Calculated properties

Cd4Hg2SSe5 in P3m1 | Stillinger-Weber (force field) | lowest Γ-point phonon frequency excluding acoustic modes (imaginary reported as negative): 29.84 cm⁻¹
RbScS2 in P6_3/mmc | DFT (LDA) | lowest Γ-point phonon frequency excluding acoustic modes (imaginary reported as negative): 63.09 cm⁻¹
InAl3N3As in P3m1 | SevenNet-l3i5 (machine-learned potential) (remark: doubtful: it relaxed to a cell whose proportions differ from the given one's by over 8%) | lowest Γ-point phonon frequency excluding acoustic modes (imaginary reported as negative): 54.60 cm⁻¹
Bi2S2Te in C2/m, +1.5% uniaxial strain parallel to [100] | rVV10 (remark: doubtful: it relaxed to a cell whose proportions differ from the given one's by over 8%) | lowest Γ-point phonon frequency excluding acoustic modes (imaginary reported as negative): 42.22 cm⁻¹
Hf2RuCu in Fm-3m, -0.8% uniaxial strain parallel to [110] | PET-OMAD-S (machine-learned potential) | lowest Γ-point phonon frequency excluding acoustic modes (imaginary reported as negative): 95.76 cm⁻¹
Mo2RuAl3 in P6_3/mmc | DFT-PBEsol | lowest Γ-point phonon frequency excluding acoustic modes (imaginary reported as negative): 93.43 cm⁻¹ | ρph(300 K) in the ab plane: 50.35 μΩ-cm | 300 K lattice-scattering resistivity along c: 30.58 μΩ-cm | λ: 0.398 | electron mean free path at 300 K: 4.015 nm
Ta2AgAl in I4/mmm | EAM (force field) (remark: doubtful: it relaxed to a cell whose proportions differ from the given one's by over 8%) | lowest Γ-point phonon frequency excluding acoustic modes (imaginary reported as negative): 69.16 cm⁻¹
TiPt2S2Se4 in P3m1 | GFN1-xTB (tight binding) (remark: doubtful: it relaxed to a cell whose proportions differ from the given one's by over 8%) | lowest Γ-point phonon frequency excluding acoustic modes (imaginary reported as negative): -44.51 cm⁻¹
CdCu4S4Se in R3m | DFT (r2SCAN) | lowest Γ-point phonon frequency excluding acoustic modes (imaginary reported as negative): 28.99 cm⁻¹
YCuSSe in Cmm2 | DFT-PBEsol | lowest Γ-point phonon frequency excluding acoustic modes (imaginary reported as negative): 41.42 cm⁻¹
L12 Fe3Ga | vdW-DF2 | lowest Γ-point phonon frequency excluding acoustic modes (imaginary reported as negative): 161.2 cm⁻¹
monoclinic ScOF in P2_1/c | DFT-PBEsol | lowest Γ-point phonon frequency excluding acoustic modes (imaginary reported as negative): 85.63 cm⁻¹ | average high-frequency dielectric constant: 3.786 | orientationally averaged refractive index in the long-wavelength limit: 1.946
YAg4In in F-43m | SevenNet-l3i5 (machine-learned potential) | lowest Γ-point phonon frequency excluding acoustic modes (imaginary reported as negative): -30.90 cm⁻¹
KNaCa2Cl2Br4 in Amm2 | DFT (r2SCAN) | lowest Γ-point phonon frequency excluding acoustic modes (imaginary reported as negative): 35.08 cm⁻¹ | average high-frequency dielectric constant: 2.844 | orientationally averaged refractive index in the long-wavelength limit: 1.686
BaPdSiGe2 in I4mm, +2% biaxial strain parallel to (100) | DFT-PBEsol | lowest Γ-point phonon frequency excluding acoustic modes (imaginary reported as negative): 103.3 cm⁻¹
FeB-type TiSi, +0.8% biaxial strain parallel to (100) | DFT (r2SCAN) | lowest Γ-point phonon frequency excluding acoustic modes (imaginary reported as negative): 172.2 cm⁻¹
PdAl2 in Fm-3m, sheared by +2.25% between the [110] and [001] axes | DFT (r2SCAN) | lowest Γ-point phonon frequency excluding acoustic modes (imaginary reported as negative): 237.5 cm⁻¹
HfZr2Ni in P4/mmm | hybrid DFT (HSE06) | lowest Γ-point phonon frequency excluding acoustic modes (imaginary reported as negative): 98.08 cm⁻¹
CsLiPdH2 in I4mm | DFT-PBEsol | lowest Γ-point phonon frequency excluding acoustic modes (imaginary reported as negative): -101.9 cm⁻¹
Ti6ZnSb2 in P-62m | PET-OMAD-S (machine-learned potential) | lowest Γ-point phonon frequency excluding acoustic modes (imaginary reported as negative): 111.2 cm⁻¹
CaZrIr2 in P4/mmm | DFT (r2SCAN) | lowest Γ-point phonon frequency excluding acoustic modes (imaginary reported as negative): 87.46 cm⁻¹
Ba2PI in P-3m1 | PET-OMat-S (machine-learned potential) | lowest Γ-point phonon frequency excluding acoustic modes (imaginary reported as negative): 40.75 cm⁻¹ | lattice thermal conductivity at 300 K, averaged over x, y and z: 1.101 W/mK | basal-plane (⊥ c) lattice thermal conductivity at T = 300 K: 1.328 W/mK | κL,c(300 K): 0.648 W/mK | orientation-averaged phonon thermal conductivity at 300 K for isotopically pure material: 1.103 W/mK
CdZn2S2Se in C222, +0.5% biaxial strain parallel to (001) | PET-MAD-S 1.6 (machine-learned potential) | lowest Γ-point phonon frequency excluding acoustic modes (imaginary reported as negative): 35.75 cm⁻¹
AgZnSbO4 in I-4 | DFT-PBEsol | lowest Γ-point phonon frequency excluding acoustic modes (imaginary reported as negative): 37.18 cm⁻¹